{"compound": "orthorhombic disilicon dinitride oxide", "space_group": "Cmc2₁", "system": "interstitial P (Pᵢ) diffusion, singly negative", "method": "hybrid DFT (HSE06)", "ΔEm ([0 0 1] direction) [eV]": 1.38}
{"compound": "bcc tantalum", "space_group": "Im3̄m", "system": "vacancy-mediated In diffusion on the Ta sublattice", "method": "DFT (r2SCAN)", "3D migration barrier [eV]": 0.98, "energy of the highest saddle point for an impurity jump [eV]": 0.75, "diffusional activation energy [eV]": 3.77, "E_form(vacancy) [eV]": 3.05, "solute–vacancy binding energy Eb (Eb > 0 for attraction) [eV]": 0.25}
{"compound": "3C-silicon carbide", "system": "interstitial Ti (Tiᵢ) diffusion, net charge +4", "method": "CCSD(T) embedded in RPA+", "remark": "this method missed its lab check", "3D migration barrier [eV]": 3.75}
{"compound": "bulk 2H-molybdenum disulphide", "system": "interstitial N (Nᵢ) diffusion, singly negative", "method": "CCSD(T) embedded in RPA+", "remark": "The program warned of gap_may_close; The region's orbitals weren't clearly set apart from the rest in both structures, so the two regions may not be alike; The program warned of embedding_orbital_count_uncertain and gap_may_close; this method missed its lab check", "Em in the (0 0 1) plane [eV]": 2.54}
{"compound": "GaAs", "system": "Co migration by the interstitial mechanism, zinc-blende, charge +1, unpaired electrons: 2", "method": "hybrid DFT (HSE06)", "remark": "The search reached its limit of time before it had tried every likely hop, so a lower path is likelier than usual", "3D migration barrier [eV]": 0.61}
{"compound": "BN", "system": "Cu migration by the interstitial mechanism, zinc-blende, charge +1", "method": "DFT (r2SCAN)", "remark": "this method missed its lab check", "3D migration barrier [eV]": 0.52}
{"compound": "chalcopyrite silver indium sulfide", "space_group": "I4̄2d", "system": "Ag vacancy diffusion, ion charge: 1, path: the easiest", "method": "r2SCAN on a learned potential's paths", "barrier height for migration [eV]": 0.56}
{"compound": "monoclinic hafnia", "system": "interstitial W (Wᵢ) diffusion, doubly positive", "method": "RPA+ on HSE06's orbitals", "remark": "The program warned of excitonic_instability at the lowest form or on the highest hop, so an electronic state may not be the lowest; At the highest saddle the closed shell isn't the lowest electronic state; If the spin changes on the way, to 2 unpaired electrons, the barrier in r2SCAN could be as low as 2.65 eV; If the spin changes on the way, to 2 unpaired electrons, the barrier in HSE06 could be as low as 2.78 eV; this method missed its lab check", "barrier height for migration in the [1 0 1] direction [eV]": 3.37}
{"compound": "monoclinic O4 Ru1 Zn1", "space_group": "P2/c", "system": "O vacancy diffusion, ion charge: -2, path: the easiest", "method": "r2SCAN on a learned potential's paths", "barrier height for migration [eV]": 0.60}
{"compound": "zircon-type hafnium silicate", "space_group": "I4₁/amd", "system": "interstitial Br (Brᵢ) diffusion, singly positive", "method": "DFT (r2SCAN)", "ΔEm ([0 0 1] direction) [eV]": 0.30, "3D migration energy Em (upper bound) [eV]": 0.96}
{"compound": "ordered ferroelectric HZO", "space_group": "Pc", "system": "interstitial Zn (Znᵢ) diffusion, doubly positive", "method": "hybrid DFT (HSE06)", "ΔEm ([1 0 0] direction) [eV]": 1.64}
{"compound": "YOF", "space_group": "R-3m", "system": "Hf migration by the vacancy mechanism, rhombohedral, on Y's site, paired with a vacancy of Y, charge -2", "method": "DFT (r2SCAN)", "Em in the (0 0 1) plane [eV]": 3.18, "energy of the highest saddle point for an impurity jump [eV]": 3.18, "3D migration energy Em (upper bound) [eV]": 4.68}
{"compound": "anatase titanium dioxide", "space_group": "I4₁/amd", "system": "interstitial Hf (Hfᵢ) diffusion, net charge +4", "method": "DFT (r2SCAN)", "3D migration barrier [eV]": 1.99}
{"compound": "cadmium silicon phosphide chalcopyrite", "system": "interstitial Cd (Cdᵢ) diffusion, ion charge: 2, path: the easiest", "method": "HSE06 on a learned potential's paths", "barrier height for migration [eV]": 0.19}
{"compound": "hexagonal lanthana", "space_group": "P3̄m1", "system": "interstitial Zr (Zrᵢ) diffusion, net charge +4", "method": "hybrid DFT (HSE06)", "Em in the (0 0 1) plane [eV]": 1.29}
{"compound": "ZnO", "space_group": "P63mc", "system": "Pt migration by the interstitial mechanism, wurtzite, charge 0", "method": "DFT (r2SCAN)", "Em in the (0 0 1) plane [eV]": 1.29, "3D migration energy Em (upper bound) [eV]": 1.34}